| formula | space group | system | theory | remark | result |
|---|---|---|---|---|---|
| Po | Pm-3m | (311) surface, 7.0 Å film | DFT-PBEsol | - | electron work function 4.61 eV |
| Cr3Si-type Mo3Pt | - | arsenic incorporated on the platinum sublattice (As_Pt), with 12.5% arsenic | MS-B86bl | - | density of electronic states g(E) within roughly 0.4 eV on either side of the Fermi level 0.895 states/eV per atom |
| Ti2Mn2VNiAl2 | P-4m2, tetragonal | - | DFT-PBEsol | doubtful | average volume per atom 13.0 Å3/atom |
| KLaTi2O6 | P4/mmm, tetragonal | hafnium incorporated on the titanium sublattice (Hf_Ti), 1-in-8 replacement | DFT-HSE06 | - | calculated largest energy gap near the Fermi level 3.362 eV; calculated gap between the highest occupied and lowest unoccupied levels 3.362 eV |
| MgZnSe2 | Pna21 | - | DFT-r2SCAN | - | electron effective mass m* 0.18 mₑ |
| Sr2GeSe4 | Ama2, orthorhombic | phosphorus incorporated on the selenium sublattice (P_Se) (3-fold site), 1-in-16 replacement | PBEsol+D3 | - | net μ_spin per cell 1 Bohr magnetons; max. atomic spin moment ms 0.638 Bohr magnetons |
| Zr2PdAl3 | P63/mmc, hexagonal | gold incorporated on the palladium sublattice (Au_Pd), 1-in-6 replacement | DFT-r2SCAN | - | ΔE_sub 0.33 eV |
| CaNi4Sb2 | P42/mnm, tetragonal | - | PBEsol+DMFT | - | largest lasting magnetic moment of any d shell in the paramagnetic regime 0.131 Bohr magnetons; largest instantaneous d-shell magnetic moment 0.981 Bohr magnetons; quasiparticle mass enhancement 1.539 |
| SrMgAu2Zn2 | P-3m1, trigonal | (11-20) surface plane, 6.7 Å thick film | rMS-RPBEl | - | electron work function 3.37 eV |
| LuNi4Cd | F-43m, cubic | neutral nickel-on-cadmium antisite (Ni_Cd), 24-atom supercell | DFT-r2SCAN | - | mean outward displacement of first-shell atoms from the defect site -0.041 Å; largest host-atom relaxation distance 0.105 Å |
| Pt2NiSi4 | R-3m | (11-20) surface, 9.4 Å film | r2SCAN+rVV10 | - | calculated energy band gap 0.00 eV |
| IrRhCoAl3 | P4mm, tetragonal | (110) surface plane, 8.3 Å thick film | DFT-HSE06 | - | total magnetic moment per atom 0.17 μB/atom |
| PdNi7Ge4 | Pm, monoclinic | iridium incorporated on the nickel sublattice (Ir_Ni) (site 2 of 7), 1-in-14 replacement | r2SCAN+rVV10 | - | ΔE_sub 0.19 eV |
| Zr2NbBi | P4/mmm | - | DFT-PBEsol | - | density of electronic states g(E) within roughly 0.2 eV on either side of the Fermi level 0.635 states/eV per atom; mean magnitude of the group velocity on the Fermi surface 4.184 10⁵ m/s; G_Hill 56.63 GPa; isotropic Young's modulus in the Voigt–Reuss–Hill (VRH) scheme 146.8 GPa; second-order elastic constant C11 192.0 GPa; second-order elastic constant C12 99.76 GPa |
| Fe4Co3NiB4 | Amm2, orthorhombic | neutral cobalt vacancy (V_Co) (next to 4 B, 4 Co, 4 Fe and 3 Ni), pure-element reservoirs, 36-atom supercell | BEEF-vdW | doubtful: it includes the strain energy of another functional's geometry | energy of formation 1.74 eV |
| Fe3Co2Pd | P4/mmm | (110) surface, 7.7 Å film | DFT-PBEsol | - | calculated energy band gap 0.00 eV |